Calculated properties

As on N's site next to Fe on Ga's site in wurtzite GaN (P63mc) (charge -1, spin 2, about C1 symmetry, nucleus: Ga with 4 N at 1.91 to 1.96 Å, 3.15 Å from the atom with the most spin, mean of 2 alike) was studied in HSE (remark: the isotropic part lacks core polarization), where its ⁶⁹Ga A-tensor eigenvalue of least magnitude equals 12.7 MHz, its middle principal value of A(⁶⁹Ga) by magnitude equals 13.4 MHz and its ⁶⁹Ga A-tensor eigenvalue of largest magnitude equals 15.6 MHz.

Within HSE, the zinc–lithium complex (Zn_Ga–Li_i) in β-gallium oxide (charge +1, spin 1/2, on the Ga site with 4 O at a mean 1.84 Å, about C1 symmetry, nucleus: Ga with 6 O at 1.92 to 2.08 Å, 2.01 Å from the atom with the most spin) (remark: the isotropic part lacks core polarization) is found to have a ⁶⁹Ga A-tensor eigenvalue of least magnitude of -49.1 MHz, a middle principal value of A(⁶⁹Ga) by magnitude of -49.5 MHz and a ⁶⁹Ga A-tensor eigenvalue of largest magnitude of -49.9 MHz.